| Formula | Case | Method | Remark | Energy change on moving the solute from a substitutional site in bulk TiSi2 to the segregation site [eV] |
|---|---|---|---|---|
| Zn substituting for Ti at the (113) twin boundary in C54 TiSi2 | substituting for Ti 1.2 Å from the boundary plane, one solute atom per 0.72 nm², with a the shortest axis and c the longest | r2SCAN | not checked against measurements | -1.73 |